DFT results

## diamond (Fd-3m) with B on 0.781% of the C sites (1.4×10²¹ cm⁻³), periodic array of neutral dopants, at the undoped r2SCAN lattice, no spin-orbit coupling
TASK on r2SCAN geometries results
remark: not checked against measurements
band velocity relative to the undoped band's (corrected for the array's band folding, at the Fermi surface): 0.97
spectral weight kept by the unfolded band (at the Fermi surface): 92 %
share of the band on B (at the Fermi surface): 3.3 %
share of the band on the replaced atom before doping (at the Fermi surface): 0.8 %

## Zn2SnO4 (P4122):F_O 6.25%, 3.1×10²¹ cm⁻³, neutral dopants in a periodic supercell, site with 3 Zn and 1 Sn neighbours, lattice fixed at the undoped host's r2SCAN values, site symmetry 1, without spin-orbit coupling
LAK on r2SCAN geometries results
remark: not checked against measurements; another form is close in energy, and other methods may prefer it
band velocity relative to the undoped band's (corrected for the array's band folding, at the Fermi surface): 0.96
spectral weight kept by the unfolded band (at the Fermi surface): 94 %
share of the band on F (at the Fermi surface): 3.3 %
share of the band on the replaced atom before doping (at the Fermi surface): 3.4 %

## AlSb (F-43m) with Si on 6.25% of the Sb sites (1.1×10²¹ cm⁻³), periodic array of neutral dopants, at the undoped r2SCAN+rVV10 lattice, no spin-orbit coupling
HSE06 on r2SCAN geometries results
remark: not checked against measurements
band velocity relative to the undoped band's (corrected for the array's band folding, at the Fermi surface): 1
spectral weight kept by the unfolded band (at the Fermi surface): 97 %
share of the band on Si (at the Fermi surface): 4.2 %
share of the band on the replaced atom before doping (at the Fermi surface): 5.4 %

## ZnTe (F-43m) with Al on 3.12% of the Zn sites (5.6×10²⁰ cm⁻³), periodic array of neutral dopants, at the undoped r2SCAN+rVV10 lattice, no spin-orbit coupling
TASK on r2SCAN geometries results
remark: not checked against measurements
band velocity relative to the undoped band's (corrected for the array's band folding, at the Fermi surface): 0.99
spectral weight kept by the unfolded band (at the Fermi surface): 96 %
share of the band on Al (at the Fermi surface): 5.3 %
share of the band on the replaced atom before doping (at the Fermi surface): 1.7 %

## InAlP2(P-4m2):Se_P 3.12%, 6.8×10²⁰ cm⁻³, ordered-alloy model without spin-orbit coupling, periodic arrangement of neutral dopant atoms, undoped bulk r2SCAN cell dimensions
DFT (r2SCAN) results
remark: not checked against measurements
band velocity relative to the undoped band's (corrected for the array's band folding, at the Fermi surface): 1
spectral weight kept by the unfolded band (at the Fermi surface): 89 %
share of the band on Se (at the Fermi surface): 2.9 %
share of the band on the replaced atom before doping (at the Fermi surface): 1.2 %

## GaAlAs2 (P-4m2) with Si on 3.12% of the Ga sites (3.4×10²⁰ cm⁻³), ordered alloy, periodic array of neutral dopants, at the undoped r2SCAN lattice, no spin-orbit coupling
DFT (r2SCAN) results
remark: not checked against measurements
band velocity relative to the undoped band's (corrected for the array's band folding, at the Fermi surface): 0.96
spectral weight kept by the unfolded band (at the Fermi surface): 85 %
share of the band on Si (at the Fermi surface): 7.2 %
share of the band on the replaced atom before doping (at the Fermi surface): 1.6 %

## cubic SrTiO3 (Pm-3m) with Y on 12.5% of the Sr sites (2.1×10²¹ cm⁻³), periodic array of neutral dopants, at the undoped r2SCAN lattice, no spin-orbit coupling
LAK on r2SCAN geometries results
remark: not checked against measurements; forms that distort the whole host were lower
band velocity relative to the undoped band's (corrected for the array's band folding, at the Fermi surface): 0.96
spectral weight kept by the unfolded band (at the Fermi surface): 99 %
share of the band on Y (at the Fermi surface): 0.6 %
share of the band on the replaced atom before doping (at the Fermi surface): 0.1 %

## γ-InSe (R3m) doped with P on 6.25% of the Se sites (1.1×10²¹ cm⁻³), bulk van der Waals crystal, ordered neutral dopants on the site next to 3 In in the layer's lower half along z, lattice fixed at undoped-host r2SCAN+rVV10 values, 3m site, without spin-orbit coupling
TASK on r2SCAN+rVV10 geometries results
remark: not checked against measurements; another form is close in energy, and other methods may prefer it; the mass is rough, as the band is strongly mixed
band velocity relative to the undoped band's (corrected for the array's band folding, at the Fermi surface): 1.01

## InAlP2(P-4m2):Se_P 1.56%, 3.4×10²⁰ cm⁻³, ordered-alloy model without spin-orbit coupling, periodic arrangement of neutral dopant atoms, undoped bulk r2SCAN cell dimensions
LAK on r2SCAN geometries results
remark: not checked against measurements
band velocity relative to the undoped band's (corrected for the array's band folding, at the Fermi surface): 0.99
spectral weight kept by the unfolded band (at the Fermi surface): 91 %
share of the band on Se (at the Fermi surface): 2.4 %
share of the band on the replaced atom before doping (at the Fermi surface): 0.6 %

## InSb:Be (F-43m, N_Be = 9.0×10²⁰ cm⁻³, 6.25% of In sites), without spin-orbit coupling, r2SCAN+rVV10 cell size and shape kept as before doping, periodically spaced neutral dopants
LAK on r2SCAN geometries results
remark: not checked against measurements
band velocity relative to the undoped band's (corrected for the array's band folding, at the Fermi surface): 0.97
spectral weight kept by the unfolded band (at the Fermi surface): 97 %
share of the band on Be (at the Fermi surface): 0.9 %
share of the band on the replaced atom before doping (at the Fermi surface): 1.4 %

## InSb:S (F-43m, N_S = 2.3×10²⁰ cm⁻³, 1.56% of Sb sites), without spin-orbit coupling, r2SCAN+rVV10 cell size and shape kept as before doping, periodically spaced neutral dopants
TASK on r2SCAN geometries results
remark: not checked against measurements
band velocity relative to the undoped band's (corrected for the array's band folding, at the Fermi surface): 0.96
spectral weight kept by the unfolded band (at the Fermi surface): 95 %
share of the band on S (at the Fermi surface): 1.6 %
share of the band on the replaced atom before doping (at the Fermi surface): 0.8 %

## MgZnO2:Zr (space group Pmc2₁) with Zr substituting 6.25% of Zn, [Zr_Zn] = 1.3×10²¹ cm⁻³, ordered-alloy model without spin-orbit coupling, periodic arrangement of neutral dopant atoms, undoped bulk r2SCAN cell dimensions
TASK on r2SCAN geometries results
remark: not checked against measurements
band velocity relative to the undoped band's (corrected for the array's band folding, conduction band, at the level that one electron per dopant would reach): 0.91
spectral weight kept by the unfolded band (conduction band, at the level that one electron per dopant would reach): 69 %
share of the band on Zr (conduction band, at the level that one electron per dopant would reach): 3.2 %
share of the band on the replaced atom before doping (conduction band, at the level that one electron per dopant would reach): 2.1 %